DFT results

one Zr adatom at the A step of Pt(111), the step with a square microfacet by transition-state theory on r2SCAN+rVV10 with PBEsol's prefactor (remark: this method missed its lab check on barriers; the adatom is metastable, as it's lower once it enters or rearranges the surface; the slab's magnetism may be an artefact) → rate per path of hopping on the terrace (25 °C) 1.4e+10 s⁻¹, rate per path of hopping on the terrace (100 °C) 4.1e+10 s⁻¹, rate per path of hopping on the terrace (250 °C) 1.4e+11 s⁻¹